r2SCAN, against HSE06's band edges gives N on O's site in forsterite (Mg2SiO4) (Pnma) a donor depth below E$_{c}$ of 5.59 eV, an acceptor charge transition level referenced to the VBM of 2.88 eV, a classical energy barrier to non-radiative capture at the defect of 1.31 eV and an acceptor-related photoluminescence band maximum ħω_max of 2.56 eV.
HSE06 gives InGa$_{3}$As$_{4}$ (P$\bar{4}$3m, #215) a calculated smallest valence-to-conduction band separation at the same k-point of 1.00 eV. In the lab, In0.25Ga0.75As (alloy, F-43m) shows a band gap of 1.18 eV (film, strained on GaAs, optical measurement).
r²SCAN gives K$_{2}$ZnGeTe$_{4}$ (I$\bar{4}$2m, #121) a density ρ of 4.63 g/cm³, a formation energy ΔE$_{cp}$ relative to the most competing phases of -1 meV/atom and a cohesive energy of 2.74 eV/atom.
r²SCAN predicts that Zn2Co3O8 (P4332) has a shear modulus of 60 GPa and a Young's modulus of 160 GPa.
r²SCAN gives the BaZnOSe (010) surface (Cmcm, #63) a VBM depth below vacuum of 5.7 eV.
PET-MAD, on structures that it relaxed and DFT didn't gives the (001) surface of BaPt2Al (Pmmn) (remark: on (001), O next to Ba, H to Pt) a MLIP energy of adjacent coadsorbed H$_{2}$O fragments (MLIP-relaxed structures) of -1.52 eV.
r2SCAN+rVV10 gives NiAs-type ZrTe (P6$_{3}$/mmc, #194) an enthalpy of formation of -1.0 eV/atom.
r²SCAN predicts that CaGaP (Pnma) has a formation energy E$_{f}$ of the most favorable swap defect between two different elements of 2.59 eV.
r2SCAN+rVV10 predicts that Cs2 F7 U1 (110) (P21/c, No. 14) has a surface energy σ of 0.2 J m⁻².
r2SCAN, against HSE06's band edges gives Na on Mg's site in MgB9N (R-3m) an acceptor charge transition level referenced to the VBM of 0.61 eV, a distance of the deepest charge transition level from the closer band edge of 0.61 eV and a defect-related photoluminescence (PL) peak energy of 1.42 eV.
r²SCAN predicts that the Zr$_{3}$GeN (132) surface (Cmcm, #63) has a surface energy σ of 2.0 J m⁻².
r²SCAN predicts that YAlGe (Cmcm, #63) has an enthalpy of formation of -0.7 eV/atom.